Simulation summary

Compound	Space group	Case	Theory	Result
In2O3	C2/m	at 8 GPa	DFT-r2SCAN	longest distance from In to its first shell of neighbours 2.420 Å; change in volume -4.038 %
Zr4P3O	Cmmm	sheared by +2.4% between the [001] and [010] axes	PET-OMat-S (machine-learned potential)	energy relative to the unstrained cell 1.280 meV/atom; shear stress 1.021 GPa